First-principles data

## Y6FeSn2 intermetallic [P-62m, hexagonal]
HSE06 results
mean density of states in a window of roughly ±0.2 eV centred on E_F: 0.282 states/eV per atom
degree of spin polarisation around E_F: 6.04 %
maximum local spin moment: 3.064 Bohr magnetons

## karelianite (vanadium sesquioxide), (11-20) facet, t_film = 9.5 Å
r2SCAN+D3(BJ)-ATM results
mean density of states in a window of roughly ±0.2 eV centred on E_F: 0.354 states/eV per atom
degree of spin polarisation around E_F: 100 %
maximum local spin moment: 1.839 Bohr magnetons

## TiMo2 intermetallic, (110) thin film, thickness ≈ 11 Å, Al substituted for the outermost Ti
HSE12s+SOC results
mean density of states in a window of roughly ±0.2 eV centred on E_F: 0.717 states/eV per atom

## Pd13Sn2 intermetallic [P-1, triclinic], (010) facet, t_film = 11.9 Å
r²SCAN results
mean density of states in a window of roughly ±0.2 eV centred on E_F: 0.992 states/eV per atom